Computed values

orthorhombic potassium metavanadate (space group No. 57), (010) slab
functional: r²SCAN+rVV10
surface energy per unit area: 0.4 J m⁻²

K2(NO2)(NO3) (space group P1), (10-1) surface
functional: DFT-r2SCAN
surface energy per unit area: 0.2 J m⁻²

orthorhombic Nb$_3$Pd (space group No. 65), (112) slab
functional: DFT-r2SCAN
surface energy per unit area: 2.2 J m⁻²

trigonal ordered Ta$_{0.5}$Nb$_{1.5}$InC (space group No. 156), (10$\bar{1}$1) slab
functional: r²SCAN+rVV10
surface energy per unit area: 2.3 J m⁻²

YNi2Si2 (space group I4/mmm), (112) surface, no spin
functional: DFT-r2SCAN
surface energy per unit area: 1.8 J m⁻²

orthorhombic Ni$_3$Pt (space group No. 47), (101) slab
functional: DFT-r2SCAN
surface energy per unit area: 1.8 J m⁻²

chalcopyrite silver aluminum telluride, (211) slab
functional: DFT-r2SCAN
surface energy per unit area: 0.4 J m⁻²

tetragonal AgAlHg$_2$S$_4$ (space group No. 121), (001) slab
functional: r²SCAN+rVV10
surface energy per unit area: 0.3 J m⁻²

tetragonal CaGaZn$_3$ (space group No. 107), (001) slab
functional: DFT-r2SCAN
surface energy per unit area: 1.1 J m⁻²

monoclinic Bi$_2$O$_2$S$_3$Sr$_2$ (space group No. 12), (001) slab
functional: DFT-r2SCAN
surface energy per unit area: 0.4 J m⁻²

orthorhombic Bi$_3$I$_2$NaO$_4$ (space group No. 38), (113) slab
functional: DFT-r2SCAN
surface energy per unit area: 0.4 J m⁻²

tetragonal Ca$_5$Si$_3$ (space group No. 140), (103) slab
functional: DFT-r2SCAN
surface energy per unit area: 0.9 J m⁻²